Calculated properties

Formula; Symmetry; System; Method; Remark; Result
In3Al2P2Sb3; Imm2; -; LDA; -; volume 28 Å³/atom
γ-gallium monoselenide; -; +3% biaxial (0001) strain at constant perpendicular cell length; PET-OMat-S+D3(BJ) (machine-learned potential); -; "energy relative to the unstrained cell 14.89 meV/atom; mean in-plane stress, positive in tension 3.057 GPa"
CSiO4; No. 5; -; PBE; -; mean electron mass 0.59 m_e
W2VCN2; No. 8; (010) biaxial strain, ε = +3%; PET-MAD-S 1.6 (machine-learned potential); -; "energy relative to the unstrained cell 35.05 meV/atom; mean in-plane stress, positive in tension 19.04 GPa"
MoNBr; No. 187; -; rev-vdW-DF2; -; calculated band gap 0.0 eV
NbRbSe3; No. 38; -; PBEsol; -; energy of formation -0.8 eV/atom
lead(II) zirconate; No. 38; -; vdW-DF-cx; -; calculated smallest direct gap 2.728 eV
ScB2N3; No. 12; -; LDA; doubtful: it includes the strain energy of another functional's geometry; energy of formation -1.5 eV/atom